We ran r2SCAN on Zr₂AsP in P6₃/mmc, #194 and found that its imaginary part of the dielectric constant due to interband transitions at 0.5 eV is 50, its imaginary part of the dielectric constant due to interband transitions at 0.75 eV is 40, its imaginary part of the dielectric constant due to interband transitions at 1 eV is 34, its imaginary part of the dielectric constant due to interband transitions at 1.25 eV is 28, its imaginary part of the dielectric constant due to interband transitions at 1.5 eV is 22 and its imaginary part of the dielectric constant due to interband transitions at 2 eV is 18.
When LaYPd4In2 in P-6m2 is calculated with r2SCAN, the imaginary part of the dielectric constant due to interband transitions at 3 eV is 9.2 and the imaginary part of the dielectric constant due to interband transitions at 5 eV is 7.5.
When LaRuSn₃ in Pm-3n, #223 is calculated with r2SCAN, the imaginary part of the dielectric constant due to interband transitions at 3 eV is 16 and the imaginary part of the dielectric constant due to interband transitions at 5 eV is 9.3.
When CaCu₅In in I-4m2, #119 is calculated with r2SCAN, the imaginary part of the dielectric constant due to interband transitions at 0.5 eV is 107, the imaginary part of the dielectric constant due to interband transitions at 0.75 eV is 60, the imaginary part of the dielectric constant due to interband transitions at 1 eV is 37, the imaginary part of the dielectric constant due to interband transitions at 1.25 eV is 36, the imaginary part of the dielectric constant due to interband transitions at 1.5 eV is 22 and the imaginary part of the dielectric constant due to interband transitions at 2 eV is 8.6.
When BaPd₂InGa in P4/nmm, #129 is calculated with r2SCAN, the imaginary part of the dielectric constant due to interband transitions at 0.5 eV is 80, the imaginary part of the dielectric constant due to interband transitions at 0.75 eV is 53, the imaginary part of the dielectric constant due to interband transitions at 1 eV is 40, the imaginary part of the dielectric constant due to interband transitions at 1.25 eV is 27, the imaginary part of the dielectric constant due to interband transitions at 1.5 eV is 20 and the imaginary part of the dielectric constant due to interband transitions at 2 eV is 12.
We ran r2SCAN on Cu₂Au₃Ga₂ in C2/m, #12 and found that its imaginary part of the dielectric constant due to interband transitions at 3 eV is 9.2 and its imaginary part of the dielectric constant due to interband transitions at 5 eV is 5.8.
We ran r2SCAN on GaAl₅ in P-3m1, #164 and found that its imaginary part of the dielectric constant due to interband transitions at 3 eV is 6.7 and its imaginary part of the dielectric constant due to interband transitions at 5 eV is 1.3.
We ran r2SCAN on LaNiZnN in P4/nmm, #129 and found that its imaginary part of the dielectric constant due to interband transitions at 0.5 eV is 19, its imaginary part of the dielectric constant due to interband transitions at 0.75 eV is 12, its imaginary part of the dielectric constant due to interband transitions at 1 eV is 15, its imaginary part of the dielectric constant due to interband transitions at 1.25 eV is 18, its imaginary part of the dielectric constant due to interband transitions at 1.5 eV is 19 and its imaginary part of the dielectric constant due to interband transitions at 2 eV is 17.
We ran r2SCAN+rVV10 on AgGe₃Te₄ in Imm2, #44 and found that its imaginary part of the dielectric constant due to interband transitions at 0.5 eV is 55, its imaginary part of the dielectric constant due to interband transitions at 0.75 eV is 35, its imaginary part of the dielectric constant due to interband transitions at 1 eV is 29, its imaginary part of the dielectric constant due to interband transitions at 1.25 eV is 39, its imaginary part of the dielectric constant due to interband transitions at 1.5 eV is 52 and its imaginary part of the dielectric constant due to interband transitions at 2 eV is 42.
When Sr₂NiIr₃Ga₄ in P-4m2, #115 is calculated with r2SCAN, the imaginary part of the dielectric constant due to interband transitions at 0.5 eV is 64, the imaginary part of the dielectric constant due to interband transitions at 0.75 eV is 49, the imaginary part of the dielectric constant due to interband transitions at 1 eV is 43, the imaginary part of the dielectric constant due to interband transitions at 1.25 eV is 32, the imaginary part of the dielectric constant due to interband transitions at 1.5 eV is 27 and the imaginary part of the dielectric constant due to interband transitions at 2 eV is 20.
When Mg₃CoRh₂Sn₃ in P-62m, #189 is calculated with r2SCAN, the imaginary part of the dielectric constant due to interband transitions at 0.5 eV is 82, the imaginary part of the dielectric constant due to interband transitions at 0.75 eV is 50, the imaginary part of the dielectric constant due to interband transitions at 1 eV is 32, the imaginary part of the dielectric constant due to interband transitions at 1.25 eV is 32, the imaginary part of the dielectric constant due to interband transitions at 1.5 eV is 27 and the imaginary part of the dielectric constant due to interband transitions at 2 eV is 14.
We ran r2SCAN on Ti₃Ir₃Ge₂Si in P-62m, #189 and found that its imaginary part of the dielectric constant due to interband transitions at 3 eV is 17 and its imaginary part of the dielectric constant due to interband transitions at 5 eV is 9.4.